When As2 S2 Se1 (amorphous) is measured, the optical gap is 2.1 eV. With PBE0-1/3, we obtain for As2 S2 Se1 [Pnnm] a theoretical band-gap energy of 1.42 eV.

Calculations on In2Al2NAs3 [Pmm2] (+1% uniaxial strain along [001]) with HSE06 yield a mean density of states in a window of roughly ±0.2 eV centred on E$_F$ of 0.014 states/eV per atom.

With SevenNet-l3i5+D3(BJ) (machine-learned potential), we obtain for Mg2Cd4Se2S3Te [Cm] (+5.4% shear strain between [100] and [010]) a strain energy per atom of 3.815 meV per atom and a shear component of the stress tensor of 0.831 GPa.

With LDA, we obtain for Au4 Ni1 [I4/mmm] a mean density of states in a window of roughly ±0.2 eV centred on E$_F$ of 0.466 states/eV per atom.